Simulation summary

r²SCAN gives orthorhombic Mg2Ag3Ga3 (Pmmm) a density of states at the Fermi level of 0.29 per eV per atom.